Simulation summary

r²SCAN run on Au2Cu2AlIn3Te8 in C2 finished: mean distance from In to its 4 nearest neighbours = 2.819 Å, mean distance from Al to its 4 nearest neighbours = 2.671 Å
r²SCAN run on TlIn3ZrTe4 in P-1 finished: mean distance from In to its 4 nearest neighbours = 3.249 Å
r2SCAN+D3(BJ) run on In3BiSSeTe4 in Cm finished: mean distance from In to its 4 nearest neighbours = 2.825 Å, mean distance from Bi to its 4 nearest neighbours = 3.026 Å
r²SCAN run on Al2In2AsSb3 in C2 finished: mean distance from In to its 4 nearest neighbours = 2.787 Å, mean distance from Al to its 4 nearest neighbours = 2.625 Å
HSE06 run on InAlBAs3 in Pm finished: mean distance from In to its 4 nearest neighbours = 2.553 Å
r²SCAN run on AlIn3AsSb3 in Cm finished: mean distance from In to its 4 nearest neighbours = 2.788 Å, mean distance from Al to its 4 nearest neighbours = 2.632 Å
HSE06 run on In3GaSe4Te4 in P1 finished: mean distance from In to its 4 nearest neighbours = 2.763 Å
r²SCAN run on Ga2In2B2AsSb5 in Pmm2 finished: mean distance from In to its 4 nearest neighbours = 2.760 Å
PBEsol run on In2B4SbAs5 in Cm finished: mean distance from In to its 4 nearest neighbours = 3.106 Å